Task: estimate the r2SCAN+D3(BJ) result for GaAlSTeSe (P1) (remark: doubtful: it includes the strain energy of another functional's geometry).
Answer: energy per atom referenced to the P1-ordered phase with 71% unlike pairs 9.294 meV/atom

Task: estimate the DFT-r2SCAN result for Ag<sub>2</sub>SnGeSi<sub>2</sub>P<sub>6</sub> (P1) (P1-ordered, unlike-pair fraction 43%).
Answer: energy per atom referenced to the P1-ordered phase with 71% unlike pairs -2.962 meV/atom